First-principles data

1. reidite (ZrSiO$_{4}$), Cr-for-Si substitution, substituted fraction x = 1/8: DD-RSH-CAM theoretical widest gap near the Fermi level 5.689 eV, theoretical gap between filled and empty levels 5.689 eV, net spin moment of the cell 2 μB, largest spin moment on one atom 1.761 μB [measured: undoped ZrSiO4 (body-centred tetragonal, I41/amd): band gap 6.5 eV (approximate experimental value)]
2. barium indium oxide Ba$_{3}$InO in #221: HISS bulk modulus 36 GPa
3. calcium zinc nitride Ca$_{3}$ZnN in #221, O-for-N substitution, substituted fraction x = 1/8: MACE-MPA-0 (machine-learned potential) substitution energy -3.77 eV
4. Ba2ZnSn in P21/m, (010) surface, 12.0 Å film: HSE ionization potential 2.69 eV